Calculated properties

With r2SCAN meta-GGA, we obtain for a nitrogen substitutional on oxygen paired with a lanthanum substitutional on hafnium in HfZrO4 (space group Pc, No. 7) (alloy with ordered site occupancies, energetically preferred defect structure taken separately for each charge) (remark: not checked against measurements) a lowest eigenvalue of the elastic dipole tensor in charge state 0 (positive for lattice expansion) of 13.6 eV, a median of the three elastic dipole tensor eigenvalues for the defect with charge 0 (positive when the crystal tends to expand) of 16.3 eV and a largest principal value of the elastic dipole tensor in charge state 0 (positive for lattice expansion) of 28.7 eV.
With transition-state theory on HSE06-D3(BJ)//r2SCAN+rVV10, we obtain for the reaction O-AlMeCl* + H → O-AlMe* + HCl (ligand's removal by a hydrogen atom; following O-H* + AlMe2Cl → O-AlMeCl* + CH4; the grafted Al is bonded to one O and one OH of the surface) on OH-terminated α-cristobalite SiO2(101) with 4.9 OH nm⁻² as single silanols (calculated in a cell of 1.63 square nanometers) (remark: not checked against measurements) a common logarithm of the reaction rate in s⁻¹ per open site under 1 Torr of reactant gas at 100 °C of -9.8, a common logarithm of the reaction rate in s⁻¹ per open site under 1 Torr of reactant gas at 200 °C of -6.5, a common logarithm of the reaction rate in s⁻¹ per open site under 1 Torr of reactant gas at 300 °C of -4.4 and a common logarithm of the reaction rate in s⁻¹ per open site under 1 Torr of reactant gas at 400 °C of -3.0.